Calculated properties

According to DFT (r2SCAN), a neutral Ni vacancy (VNi) in Zr₂RhNiCu₂In₂ [No. 115] (32-atom cell) has a mean outward displacement of first-shell atoms from the defect site of -0.009 Å and a maximum atomic displacement in the host lattice of 0.024 Å. According to DFT (r2SCAN), a neutral Fe-on-Mn antisite (FeMn) in Mn-Fe-Ga compound MnFeGa₂ [No. 123] (32-atom cell, from the pure elements) has a formation energy of 0.43 eV. According to HISS, a (110)-oriented surface of Y-Ru-Au compound Y₃Ru₂Au [No. 123] (12.0 Å film) (remark: doubtful: it includes the strain energy of another functional's geometry) has a surface energy per unit area of 1.59 J/m². At the hybrid DFT (HSE06) level, Ni-site Al (AlNi) in Mo-Ru-Ni compound MoRu₂Ni [No. 123] (1 in 8) shows a density of states within about 0.4 eV of the Fermi energy of 0.528 states/eV per atom. According to PBEsol+DMFT, Pt substituting for Ni in Li2NiO6I [R3] (1 in 4) has a maximum dynamically screened moment of a d shell in the paramagnetic state of 1.593 Bohr magnetons and a largest unscreened (instantaneous) d-shell local moment of 1.745 Bohr magnetons. According to DFT (r2SCAN), the (11-20) surface of LaNiGa [P63/mmc] (6.4 Å film) has a mean nearest-neighbor separation of 2.598 Å, a distance between the top and bottom atomic planes of the slab of 4.310 Å and a smallest interatomic separation of 2.328 Å. According to DFT (r2SCAN), Zr-site Hf (HfZr) in Zr₂GaN (zirconium gallium nitride) [No. 194] (1 in 16) has a lattice parameter along the a axis of 3.260 Å, a lattice constant c of 13.96 Å, a doped-site bond distance d_avg, averaged over the 3 nearest neighbours of 2.220 Å and a ΔV/V (per-atom volumes) of -0.311 %. At the DFT (r2SCAN) level, Cd₈S₃O₂SeTe₂ [No. 25] shows an average nearest-neighbor distance around O (CN = 4) of 2.303 Å. At the DFT (r2SCAN) level, Ir-site Fe (FeIr) in Ba₂Ir₃O₉ (barium iridium oxide) [No. 197] (1 in 6) shows a density of states within about 0.4 eV of the Fermi energy of 0.422 states/eV per atom, a near-EF spin polarization of 14.73 %, a net magnetic moment of the simulation cell (spin only) of 1.03 Bohr magnetons and a maximum site-projected spin moment of 2.759 Bohr magnetons. According to DFT-PBEsol, MgGeP₂ [No. 43] has a threshold energy for strong absorption (10 per micrometer) of 2.145 eV, a spectral reflectance at 589 nm of 40.20 %, an optical constant n at 589 nm of 4.437, a k at 589 nm of 0.338, an optical constant n at 193 nm of 1.505 and a k at 193 nm of 2.563. At the hybrid DFT (HSE06) level, a (001)-oriented surface of Ag-Cu compound Ag₇Cu₂ [No. 2] (12.0 Å film) shows a density of states within about 0.2 eV of the Fermi energy of 0.205 states/eV per atom. According to DFT (LDA), the (100) Ni₂Ge₃O₈ surface [No. 12] (4.7 Å film) has an electron affinity of 5.31 eV. According to vdW-DF-cx, Ca₂SCl₂ [No. 166] has a computed largest energy gap near the Fermi level of 3.714 eV and a computed energy gap between occupied and unoccupied states of 3.714 eV. According to DFT (r2SCAN), the (11-20) Bi₂AsS surface [No. 166] (6.0 Å film) (remark: doubtful) has a density of states within about 0.2 eV of the Fermi energy of 0.397 states/eV per atom. According to DFT (LDA), a (110)-oriented surface of CsBiN (cesium bismuth nitride) [No. 12] (9.2 Å film) (remark: doubtful: it includes the strain energy of another functional's geometry) has a surface energy per unit area of 0.27 J/m². According to r2SCAN+rVV10, the Fe-Ir compound Fe₇Ir [No. 123] has a density of states within about 0.4 eV of the Fermi energy of 0.652 states/eV per atom, a near-EF spin polarization of -39.37 % and a maximum site-projected spin moment of 2.893 Bohr magnetons. According to rev-vdW-DF2, ZrS₂I₂ [No. 2] has a computed band-gap energy of 1.13 eV. At the DFT (r2SCAN) level, a neutral Zn-on-Te antisite (ZnTe) (next to 3 Cd and 1 Zn) in Cd₄Zn₄S₅Te₃ [No. 156] (48-atom cell, from the pure elements) shows a formation energy of 2.13 eV. At the DFT (r2SCAN) level, Ti₄Mn₂Rh₄Au₂AlGa₃ [No. 42] shows an average nearest-neighbor distance around Al (CN = 13) of 2.768 Å. At the HISS+SOC level, Nb₂AsP [No. 5] shows a computed energy gap between occupied and unoccupied states of 0.000 eV. According to HSE12s, the V-Rh compound VRh₃ [No. 221] has a density of states within about 0.2 eV of the Fermi energy of 0.410 states/eV per atom and an average electron speed at the Fermi level of 6.267 10⁵ m/s. According to hybrid DFT (HSE06), a (010)-oriented surface of LaO₂ (lanthanum oxide) [No. 12] (8.2 Å film) has a computed lowest direct bandgap of 3.769 eV. According to DFT (r2SCAN), Ag-site Pt (PtAg) (next to 12 Ag) in Ag-Cu compound Ag₃Cu₂ [No. 166] (1 in 21) has a ΔE_sub of -0.24 eV. According to hybrid DFT (HSE06), CaInN (calcium indium nitride) [No. 129] has a computed band-gap energy of 0.00 eV.